Computed values

gas-phase dissociative electron attachment e⁻ + P(OH)(OiPr)2 → P(OiPr)2⁻ + OH
functional: r2SCAN-D4//ωB97X-D3(BJ)
remark: not checked against measurements
thermochemical reaction threshold ΔE(0 K): 3.77 eV

reaction Rh(CH2CHCH2)(CO)2* → Rh(CH2CHCH)(CO)2* + H* on Si-terminated MnP-type RhSi(011) (axes b < a < c) precovered with 3.8 CH2CHCH2 per nm², 1.58 nm² surface supercell
functional: optB88-vdW//rev-vdW-DF2
remark: the same calculation in rev-vdW-DF2 missed its lab check on clean surfaces' barriers; the layer has a lower arrangement that the search missed; the barrier may be far too high, as the path may not begin at the reactant's lowest pose; the barrier may be too low, as DFT didn't follow the whole path
activation energy (E$_{a}$) relative to the adsorbed reactant state: 1.33 eV
ΔE$_{a}$,app (covered − clean), with gas-phase reference states: 1.04 eV

H:Si$_{0.5}$Ge$_{0.5}$(100)-(2×1) with both atoms of every dimer singly H-terminated, surface Ge atom (bonded to H and 2 Ge, and to Zn of the adsorbate; 0.1 Å above the adsorbate-free surface's top heavy atom) beside reacted ZnMe2 (split into CH3Zn (on Ge) and CH3 (on Si)), coverage = 0.82/nm2
functional: HSE06 ΔSCF on r2SCAN+rVV10 geometries
remark: its lab check passed, but had no case like this; one random arrangement of the alloy; a 3p hole stands in for the 3d one; other products may be lower
E$_{B}$(Ge 3d5/2) (adsorbate-free surface E$_{vac}$ = 0, calibrated to one experimental line): 33.69 eV
Ge 3d5/2 binding energy shift relative to the substrate peak: 0.00 eV

one Se atom on free-standing monolayer h-BN, single B vacancy with 3 rim atoms replaced by O
functional: HSE06-D3(BJ) on r2SCAN+rVV10 geometries
remark: r2SCAN+rVV10 missed the one such barrier measured; bonds of the sheet break open; partly strain, at r2SCAN+rVV10's lattice constant
ΔE from the free atom to the saddle point for through-sheet diffusion: 3.13 eV
saddle-point energy for passage through the sheet, relative to the pristine-sheet adatom: 3.61 eV

ZrN (100) surface, no adsorbates, etch step *Zr + *NH2 + HCl(g) → *Zr-Cl + NH3(g) (HCl turning NH2 into NH3; once the site has reacted with 2 HCl), surface unit cell of 1.36 nm²
functional: rev-vdW-DF2//r2SCAN+rVV10
remark: not checked against measurements
adsorption energy E$_{ads}$ prior to reaction, with negative values for exothermic adsorption: -0.79 eV
energy of the separated products relative to the separated reactants: -0.86 eV
E(adsorbed products) − E(separated reactants): -2.26 eV

InMe3 adsorbed on AlN(0001), with OH on three in four of the top Al atoms and H2O on the rest, adsorbed without dissociation, 1.00/nm²
functional: r2SCAN+rVV10
remark: the slab has an unscreened polarization field; the surface is metastable, as it has a lower form; a bond of the surface opens
adsorption-induced deformation energy of the surface: 0.20 eV
adsorbate contribution to the deformation energy: 0.19 eV
interaction energy of adsorbate and substrate frozen in their adsorbed geometries: -1.41 eV
E$_{c}$^nl contribution to E$_{ads}$: -0.37 eV

hydroxylated (001)-oriented monoclinic HfO$_{2}$ surface with 7.6 × 10¹⁴ bridging OH/cm², band of the O-H stretch of hydrogen-bonded OH bonded to two Hf (the lower in wavenumber of 2 such; one mode per cell) at the reacting site after the step O-H* + O-HfCl3* → (O)2HfCl2* + HCl (earlier: HfCl4 binds at O-H and loses Cl as HCl; one surface proton had also moved), 1.1 nm² supercell
functional: r2SCAN+rVV10
remark: the product may have lower forms
avg. bond length (stretching bonds): 1.001 Å
bond-parallel Cartesian force constant k$_{∥}$ between the two bonded atoms: 31.9 eV/Å²
H-bond length d(H···O): 1.66 Å

H-terminated diamond(100)-(2×1), one H per dimer atom, etch step (*C)2(*CH)CH + CF3(g) → (*C)2(*CH)C• + CHF3(g) (CF3• taking H), 1.01 nm² supercell
functional: rev-vdW-DF2//r2SCAN+rVV10
remark: r2SCAN+rVV10 missed its lab check on barriers; semilocal DFT tends to lower or remove radicals' barriers
E$_{a}$ (from the adsorbed state): 0.17 eV
saddle-point energy relative to the separated-reactant asymptote: 0.00 eV
backward activation energy E$_{a}$,b (adsorbed products as reference): 0.34 eV
overall activation barrier including desorption (largest uphill energy difference from any state to a later one): 0.29 eV

an extra Mg atom in borophosphosilicate glass with three B and two P to 14 Si, charge +2, Fermi level at mid-gap, mean over cells' lowest sites
functional: HSE06 on r2SCAN geometries
remark: not checked against measurements; the glass is a bond-switching model
solution energy relative to an isolated Mg atom: -3.19 eV

IrSi (iridium monosilicide) [Pnma], Ir vacancy diffusion, host-atom diffusion, axes chosen so that c > a > b
functional: PBEsol on r2SCAN geometries
remark: not checked against measurements; an upper bound; activation energies built on it missed their lab check
barrier to long-range 3D migration: 3.01 eV

CN adsorbed on the N-precovered (4.4 nm⁻²), Al/Co-terminated CoAl(110) surface, 0.91 nm² surface supercell
functional: r2SCAN+rVV10//rev-vdW-DF2
remark: the same calculation in rev-vdW-DF2 missed its lab check on clean surfaces; the slab's lower magnetic state isn't used
formation energy E$_{f}$ with respect to gaseous CH$_{4}$, NH$_{3}$ and H$_{2}$: 1.99 eV
ΔΔE_ads vs. clean surface (positive = weaker binding): 0.25 eV

single Br atom on a freestanding 1H-MoS$_{2}$ monolayer with one S vacancy in the top surface
functional: transition-state theory on RPBE-D3(0) on r2SCAN+rVV10 geometries
remark: not checked against measurements; bonds of the sheet break open; the atom probably desorbs more easily than it passes; rough, by a factor of ten or more; no tunnelling
lg k (s⁻¹) for through-sheet crossing from the site reached on landing from above, 25 °C: -122.1
lg k (s⁻¹) for through-sheet crossing from the site reached on landing from above, 400 °C: -47.3